Q: What does HSE06 on r2SCAN geometries give for the nearest metal to an H on metal at an O vacancy holding two H (charge +2) in In-Ga-Zn oxide (amorphous, 3:1:1 metal atomic ratio) (remark: such values missed their lab check, which had only other elements; a learned potential made the glass)?
A: The average absolute ¹¹⁵In quadrupole coupling constant C_Q over 4 sites occupied by In is 190 MHz, the ¹¹⁵In nuclear quadrupole coupling constant C_Q (absolute value, minimum over 4 indium sites) is 87 MHz, the ¹¹⁵In nuclear quadrupole coupling constant C_Q (absolute value, maximum over 4 indium sites) is 332 MHz and the ¹¹⁵In C_Q magnitude std. dev. (1σ, 4 In sites) is 105 MHz.

Task: estimate the LAK on r2SCAN geometries result for the metal atom (of those within 4 Å) whose 1s level changes most at an O vacancy (charge +2) in amorphous InGaZnO4 of low density (5.24 g/cm³) (remark: such values missed their lab check, which had only other elements; a learned potential made the glass; some sites aren't minima in HSE06; some sites include a lasting rearrangement of the glass).
Answer: average absolute ¹¹⁵In quadrupole coupling constant C_Q over 6 sites occupied by In 362 MHz, ¹¹⁵In nuclear quadrupole coupling constant C_Q (absolute value, minimum over 6 indium sites) 259 MHz, ¹¹⁵In nuclear quadrupole coupling constant C_Q (absolute value, maximum over 6 indium sites) 650 MHz and ¹¹⁵In C_Q magnitude std. dev. (1σ, 6 In sites) 146 MHz